MS0 run on PbSbO2I in P21/m (remark: doubtful) finished: m_e* = 0.65 m_0
r2SCAN+D3(BJ) run on (100)-oriented ScAlO3 perovskite surface in Pnma, film 10.4 angstroms in thickness finished: surface energy σ = 2.12 J/m^2
PET-OMat-S+D3(BJ) (machine-learned potential) run on NaAgCl6 in P-1, bromine incorporated on the chlorine sublattice (Br_Cl) (3-fold site), 1 of 24 replaced finished: ΔE_sub = 0.29 eV
r2SCAN+SOC run on (11-20)-oriented SrAs surface in P-6m2, film 12.0 angstroms in thickness finished: electron affinity = 2.58 eV
r2SCAN+rVV10 run on NaZr2VF11 in C2/m finished: maximum site-projected spin moment = 2.425 Bohr magnetons
DFT (LDA) run on (100)-oriented LaAuInGa2 surface in Imm2, film 4.3 angstroms in thickness finished: work function = 4.36 eV
PET-OMat-S+D3(BJ) (machine-learned potential) run on Al2Se3 in Cmc21 finished: polycrystalline shear modulus in the Voigt-Reuss-Hill approximation = 20.96 GPa, E_Hill = 52.85 GPa, isotropic Poisson ratio (VRH) = 0.260
DFT-r2SCAN run on In5AlN5As in P3m1, silicon incorporated on the aluminum sublattice (Si_Al), 1 of 4 replaced finished: calculated E_gap (HOMO-LUMO) = 0.000 eV
r2SCAN+rVV10 run on thortveitite-type In2Ge2O7 in C2/m, Mn substituting for Ge, 1 in 6 finished: ΔE_sub = 0.70 eV
DFT-r2SCAN run on Rh5Pt in P-62m finished: DOS within ~0.4 eV of E_F = 1.698 states/eV per atom
PBEsol+DMFT run on cubic TiAl3, platinum incorporated on the titanium sublattice (Pt_Ti), 1 of 8 replaced finished: largest paramagnetic-state d-shell local moment at long times = 0.152 Bohr magnetons, max. instantaneous d moment = 1.664 Bohr magnetons
r2SCAN+SOC run on Ca6RhPt in Amm2, neutral calcium vacancy defect (Vac_Ca) (site 1 of 4), supercell size: 24 atoms finished: DOS within ~0.4 eV of E_F = 0.575 states/eV per atom
r2SCAN+rVV10 run on WSnS2Te2 in Cm, sheet, 2 layers finished: avg. NN distance r_NN = 2.548 Å, distance between the outermost atomic planes = 9.909 Å, mean layer spacing = 6.443 Å
mBEEF run on CaLa2Zn in Immm (remark: doubtful: it includes the strain energy of another functional's geometry) finished: formation energy from the elements = -0.11 eV per atom
WC run on ScHfAg in Pnma, (010) surface, 9.5 Å film (remark: doubtful: it includes the strain energy of another functional's geometry) finished: surface energy σ = 1.68 J/m^2
DFT-r2SCAN run on RhPdZnGa in P4mm, neutral rhodium on the gallium site (Rh_Ga), supercell size: 32 atoms finished: DOS within ~0.4 eV of E_F = 0.341 states/eV per atom
TM run on NiCu5Al4 in Cm, neutral aluminum vacancy defect (Vac_Al) (next to 2 Al, 8 Cu and 1 Ni), 30-site supercell, all Δμ = 0 relative to the elemental phases (remark: doubtful: it includes the strain energy of another functional's geometry) finished: E_form = 2.50 eV
DFT (LDA) run on VTeSe4 in C2/m, two-dimensional structure, 1-layer-thick film finished: magnetization M = 0.17 Bohr magnetons per atom
PET-OMat-S (machine-learned potential) run on FeNbGe2 in P4/nmm finished: volume = 15.5 A^3/atom
DFT-PBEsol run on RuPtAgAl in F-43m, neutral aluminum on the silver site (Al_Ag), 32-site supercell, all Δμ = 0 relative to the elemental phases finished: E_form = -3.49 eV
DFT-PBEsol run on BaCu2Al, (10-10)-oriented film, thickness t ≈ 7 Å (ordered-cell indices), Au substitution at the outermost Cu sites finished: work function = 3.35 eV
DFT-r2SCAN run on (001)-oriented MgIr2O6 surface in P42/mnm, film 13.9 angstroms in thickness finished: avg. NN distance r_NN = 1.894 Å, slab thickness between the outermost nuclei = 13.62 Å, minimum distance between any two atoms = 1.759 Å
r2SCAN+rVV10 run on Ca2Ni3P4 in P-4m2 finished: DOS within ~0.4 eV of E_F = 0.475 states/eV per atom
PET-OMat-S (machine-learned potential) run on (001)-oriented Nb surface in Cccm, film 7.2 angstroms in thickness finished: surface energy σ = 1.82 J/m^2 [expt.: Nb (Im-3m): mean surface energy 2.1 J/m² (high temperature, printed temperature unit doubtful)]